HSE06-D3(BJ)//r²SCAN+rVV10 run on α-AlF3(11-20), reaction Al(HCOO)2* + F* → Al vacancy + AlF(HCOO)2(g) at a top Al atom (originally bonded to 5 F), 1.39 nm² cell (remark: not checked against measurements) finished: energy cost of releasing the etch product from the surface into the gas phase = 5.58 eV
HSE06-D3(BJ)//r²SCAN+rVV10 run on YF3(010) plus one YF3 unit, reaction Y(acac)2* + F* → YF(acac)2(g) at the added Y atom (originally bonded to 6 F), surface area of 1.66 nm² per cell (remark: not checked against measurements) finished: energy cost of releasing the etch product from the surface into the gas phase = 2.48 eV
rev-vdW-DF2//r²SCAN+rVV10 run on fluorinated m-HfO2(-111) with 18.3 F/nm², reaction Hf(hfac)3* + F* → Hf vacancy + HfF(hfac)3(g) at a top Hf atom (originally bonded to 6 F; already out on the surface, 6.3 Å from its lattice site), rebuilt surface structure, A_cell = 1.31 nm² (remark: not checked against measurements; crowded by its periodic images; the surface has many rebuilt forms, and lower ones may exist; the surface is metastable, as it has a lower form) finished: energy cost of releasing the etch product from the surface into the gas phase = 2.05 eV
RPBE//r²SCAN+rVV10 run on chlorinated monoclinic HfO2(-111), with 9.2 Cl per nm², reaction Hf(OH)2* + 2 Cl* → Hf vacancy + HfCl2(OH)2(g) at a top Hf atom (originally bonded to 4 O and 3 Cl), 1.31 nm² cell (remark: not checked against measurements; a state may be metastable; includes the strain of a crowded layer; may include a rearrangement of the surface) finished: energy cost of releasing the etch product from the surface into the gas phase = 0.07 eV
rev-vdW-DF2//r²SCAN+rVV10 run on bare α-Al2O3(0001), reaction AlCl3(CH3CN)* + 3 H* (on O) → Al vacancy holding 3 H + AlCl3(CH3CN)(g) at a top Al atom (originally bonded to 3 O), 1.37 nm² cell (remark: not checked against measurements; a state may be metastable) finished: energy cost of releasing the etch product from the surface into the gas phase = 2.63 eV
RPBE//r²SCAN+rVV10 run on HfF4(-111) slab, reaction Hf(CH3)4* → Hf vacancy + Hf(CH3)4(g) at a top Hf atom (originally bonded to 6 F), surface area of 1.78 nm² per cell (remark: not checked against measurements) finished: energy cost of releasing the etch product from the surface into the gas phase = -0.29 eV